First-principles data

amorphous Al<sub>2</sub>O<sub>3</sub> surface with F at an areal density of 7.2 atoms/nm², O atom (bonded to C, and to Al of the surface) of intact adsorbed acetic acid, coverage 0.90 per nm²
functional: PBEsol ΔSCF on r2SCAN+rVV10 geometries
remark: not checked against measurements; one small patch, and a learned potential made the glass; the surface is metastable, as it has a lower form
O 1s core-level shift (CLS) from the line of O bound to C in gas-phase AcOH: 1.79 eV

gas-phase reaction AsH2(vinyl) → AsH + C2H4
functional: r2SCAN-D4//PBE0-D3(BJ)
remark: not checked against measurements; the products need a change of spin
ΔH‡_298K for a single step: 151.6 kJ mol⁻¹

nickel monoaluminide [#221], substrate-free layer, 0.72 nm thick, parallel to the (100) plane, 5 atomic layers, both faces Al-terminated, with 6.1 H atoms/nm² adsorbed in an ordered layer on the top face
functional: r2SCAN
remark: not checked against measurements
[E(slab + n H) − E(slab) − (n/2) E(H<sub>2</sub>)]/n without ZPE: -0.52 eV

a-InGaZnO<sub>4</sub> with 6.9 OH/nm², reaction O-Ta(NtBu)(NEt2)2* + H2O → O-Ta(NtBu)(NEt2)(OH)* + HNEt2 (co-reactant's ligand exchange; following O-H* + Ta(NtBu)(NEt2)3 → O-Ta(NtBu)(NEt2)2* + HNEt2; the grafted Ta is bonded to two O of the surface), 1.16 nm² cell
functional: r2SCAN+rVV10
remark: this method missed its lab check on barriers; a higher saddle may lie on the way; one patch of a glass that a learned potential made; the reference surface relaxed to a lower form
E<sub>a</sub> (relative to the adsorbed state): 0.85 eV
TS energy vs. separated reactants: -0.16 eV
reverse barrier height with respect to the products in their adsorbed state: 0.67 eV

t-phase Hf<sub>0.5</sub>Zr<sub>0.5</sub>O<sub>2</sub> (space group P42/nmc) with 3.12 cation% Lu and 3.12 cation% Ta, stress-free, one quasi-random Hf15Zr15LuTaO64 cell
functional: PBEsol
remark: the same calculation in r2SCAN+rVV10 missed its lab check; functionals disagree widely
average clamped static dielectric constant: 83.4
lowest principal static κ at fixed strain: 19.3
ε<sub>2</sub>^S (static, ε<sub>1</sub>^S ≤ ε<sub>2</sub>^S ≤ ε<sub>3</sub>^S, principal values): 111.5
maximum principal value of the clamped static dielectric tensor (constant strain): 119.4

diamond (carbon), substitutional antimony atom (SbC), neutral, 1 unpaired electron, 1e20 defects/cm³, 300 K, relaxation-time approximation
functional: r2SCAN + T-matrix and Boltzmann transport
remark: this method missed its lab check; leaves out scattering by the defect's spin or reorientation; rough, as its electronic state depends on the k-points; the force constants are rough; sensitive to a small gap between the defect's levels
frequency below which phonons carry 50% of the heat: 12 THz
phonon MFP Λ at κ<sub>cum</sub>/κ<sub>L</sub> = 50%: 110 nm

Ba1 Ge3 [#194], r2SCAN structure
functional: r2SCAN + Boltzmann transport with a constant relaxation time
remark: this method missed its lab check on Hall coefficients for a constant mean free path; so anisotropic that a polycrystal's value can lie far from the mean
ordinary Hall effect (OHE) coefficient in a weak a-axis magnetic field at 295 K (negative for electrons): -0.738 ×10⁻¹⁰ m³/C
ordinary part of the weak-field Hall coefficient at 295 K for H//c (R<sub>H</sub> < 0 if electron-like): -24.1 ×10⁻¹⁰ m³/C
295 K ordinary Hall coeff. (low field, avg. over directions, − for electrons, + for holes): -8.53 ×10⁻¹⁰ m³/C

elementary step SiClCH2CHCH2* → CH2CHCH2* + SiCl* on NiSi(111) with mixed Ni/Si termination
functional: harmonic transition-state theory on RPBE//rev-vdW-DF2
common logarithm of the rate constant of the back reaction in s⁻¹ per site, at 300 °C and unit coverages: -0.7

the reaction MoF5(g) + 13/2 SiHCl3(g) → MoSi2(s) + 13/4 SiCl4(g) + 5/4 SiF4(g) + 13/2 HCl(g)
functional: r2SCAN+rVV10//rev-vdW-DF2
remark: this method missed its lab check, putting depositions too far uphill
electronic energy of reaction: -2.22 eV
Gibbs free energy of reaction at 200 °C and 1 bar partial pressure of each gas: -3.80 eV
Gibbs free energy of reaction at 300 °C and 1 bar partial pressure of each gas: -4.11 eV
Gibbs free energy of reaction at 400 °C and 1 bar partial pressure of each gas: -4.42 eV

Al vacancy on Al/Cu-terminated D513 Cu2Al3(11-20), ideal cut
functional: PBEsol + transition-state theory with r2SCAN vibrations
remark: the same calculation in r2SCAN missed its lab check on pure metals' adatoms; this ideal face wouldn't be stable in equilibrium
log10 of the defect diffusion coefficient along [001] in cm²/s at 300 °C: -8.5
log10 of the mass-transfer surface diffusivity δ<sub>s</sub>·D<sub>s</sub> in cm^3/s along [001] at 100 °C, stoichiometric composition: -33.2
log10 of the mass-transfer surface diffusivity δ<sub>s</sub>·D<sub>s</sub> in cm^3/s along [001] at 300 °C, stoichiometric composition: -25.0
log10 of the mass-transfer surface diffusivity δ<sub>s</sub>·D<sub>s</sub> in cm^3/s along [001] at 400 °C, stoichiometric composition: -22.7

coincidence interface of Ru(0001) with O-terminated α-quartz SiO2(0001), matched at 13:4 surface cells, rotated by 13.9°, SiO2 strained by -0.9% and -0.9%
functional: r2SCAN+rVV10
remark: not checked against measurements; an idealized interface; the bare oxygen-rich face may have a lower form; its electronic or magnetic state is unsure
cleavage work within the ruthenium, leaving the interfacial ruthenium layer attached: 6.32 J/m2

bare Pt(111) surface, one impact of a neutral 6.8 eV Xe atom, incident at 30° from the normal, on a line that passes 0.97 Å from Pt at the top and 1.60 Å from Pt at the top, slab at 0 K, at the moment of the greatest force on the projectile
functional: r2SCAN
remark: not checked against measurements; one trajectory, not a mean
potential energy referenced to the undisturbed surface and a distant projectile: 3.68 eV

reactant complex (RC) of the oxidative addition Mo(CO)5(g) + HCl(g) → MoHCl(CO)5(g), singlet
functional: ωB97X-D3(BJ)
chlorine–hydrogen distance for the bond that the reaction cleaves: 1.28 Å
bond order (Mayer) of the Cl–H bond broken on going from reactants to products: 0.95
Mo–Cl distance (bond formed in the reaction): 2.65 Å
Mayer bond order of the Mo–Cl bond formed in the reaction: 0.34
Mo–H distance (bond formed in the reaction): 3.21 Å
Mayer bond order of the Mo–H bond formed in the reaction: 0.00

bare Ru(0001) surface, reaction Hf(NMe2)4 → Hf(NMe2)3* + NMe2* (Hf(NMe2)4 = tetrakis(dimethylamido)hafnium) at a full inhibitor layer of methanethiol (bound by MeSH → CH3S* + ½ H2; 6.3 per nm²), 1.57 nm² cell, gas at 10 Pa
functional: transition-state theory on optB88-vdW//r2SCAN+rVV10
remark: not checked against measurements; an unconfirmed saddle; the inhibitors move aside, over an unknown barrier; the product can fall back, so it assumes a further step that takes 1 s; with estimated vibrations
log10 of the site-normalised net rate (s⁻¹) at 150 °C, parallel reactions not considered: -32.4
log10 of the site-normalised net rate (s⁻¹) at 250 °C, parallel reactions not considered: -30.0
log10 of the site-normalised net rate (s⁻¹) at 350 °C, parallel reactions not considered: -28.4

an extra K atom in amorphous Al3O3N, Fermi level at mid-gap
functional: DD-PBE0 on r2SCAN geometries
remark: not checked against measurements; a learned potential made the glass
minimum-energy charge state q: 1 e

gas-phase dissociative ionization e⁻ + Co(CO)2(NO)(NCMe) → Co(CO)2(NO)⁺ + MeCN + 2 e⁻, NCMe: acetonitrile
functional: PBE0-D3(BJ)//ωB97X-D3(BJ)
remark: not checked against measurements
thermochemical reaction threshold ΔE(0 K): 8.54 eV

Si–O bond cleavage in SiF<sub>3</sub>-OSi(OH)<sub>3</sub> (a cluster model of SiO<sub>2</sub>) by HF together with H<sub>3</sub>O⁺ in aqueous solution, 3 further explicit waters, etchant at 1 mol/L, its parts already together, associative path
functional: r2SCAN-D4/SMD//B3LYP-D4
remark: this method missed its lab check
Gibbs energy change ΔG for forming the prereaction complex from the separated reactants at 25 °C: 18.8 kJ mol⁻¹
G<sub>rel</sub> of the 1st TS (forming Si–F bond, 25 °C, zero at separated reactants): 31.2 kJ mol⁻¹
relative free energy ΔG of the adduct IM1 at 25 °C (separated reactants taken as zero): 14.2 kJ mol⁻¹
free energy of the second transition state (formation of the Si–O bond) relative to the isolated reactants at 25 °C: 39.4 kJ mol⁻¹
ΔG(separated reactants → adduct Int2) at 25 °C: 24.4 kJ mol⁻¹
Gibbs free energy change at 25 °C from the isolated reactants to the third transition state (transfer of hydrogen): 24.1 kJ mol⁻¹

antipolar Pbca-Hf<sub>0.5</sub>Zr<sub>0.5</sub>O<sub>2</sub> with 12.5% of the host cations replaced by antimony and 3.12% of the oxygen sites left vacant to compensate, stress-free, one quasi-random Hf14Zr14Sb4O62 cell
functional: HSE06 on r2SCAN+rVV10 geometries
remark: not checked against measurements
offset of the highest occupied level from that of the polar Pca2_1 phase, aligned at the anions: 0.16 eV
CBM relative to the polar Pca21 phase's CBM, anion-aligned: -0.04 eV

silicon carbide [#186], (5,1) 2SSF on (0001), 6H polytype, Zhdanov numbers counted towards the Si face
functional: HSE06 on r2SCAN geometries
−eΔφ across the fault, going toward the cation face (φ = electrostatic potential): -0.006 eV

N in place of one Co atom 0.1 Å below the Co/Si-terminated CoSi(100) surface, N relaxes off the site
functional: rev-vdW-DF2
remark: this method missed its lab check on pure metals
impurity segregation energy, E(this site) − E(same site type 4.3 Å deep): -2.82 eV

vacancy of Pd in free-standing monolayer PdSe2 (pentagonal)
functional: rev-vdW-DF2
remark: such values missed their lab check
trap level E<sub>t</sub> − E<sub>v</sub> (1+/0): -0.33 eV
trap depth E<sub>c</sub> − E<sub>t</sub> (1+/0): 1.72 eV
ε(+1/0) − E<sub>vac</sub>: -5.92 eV
trap level E<sub>t</sub> − E<sub>v</sub> (0/1-): 0.98 eV
trap depth E<sub>c</sub> − E<sub>t</sub> (0/1-): 0.41 eV
ε(0/-1) − E<sub>vac</sub>: -4.62 eV

slab model of the orthorhombic Pca21 HfO<sub>2</sub> (010) surface (free-standing, 12 cation layers), polar axis c, bare
functional: r2SCAN+rVV10
remark: not checked against measurements
in-plane surface stress τ in the direction of the 5.04 Å cell vector (positive in tension): -2.17 N/m
transverse surface stress (90° to the 5.04 Å cell axis, tensile > 0): 1.20 N/m
absolute shear surface stress along the 5.04 Å lattice vector: 0.00 N/m

gaseous SnMe2I2, name: diiododimethyltin
functional: ωB97M-V//ωB97X-D3(BJ)
I 5p character of the added electron's orbital in the geometry-optimised anion: 36 %
Sn 5p character of the added electron's orbital in the geometry-optimised anion: 30 %
Sn 5s character of the added electron's orbital in the geometry-optimised anion: 22 %
C 2p character of the added electron's orbital in the geometry-optimised anion: 7 %
r<sub>rms</sub> of the extra electron's orbital in the relaxed anion: 2.6 Å

gaseous YF2, name: yttrium difluoride
functional: ωB97X-D3(BJ)
Hirshfeld charge q(Y): 0.72 e
Hirshfeld charge per F atom: -0.36 e
Y Hirshfeld spin population: 0.98
Hirshfeld spin on each F: 0.01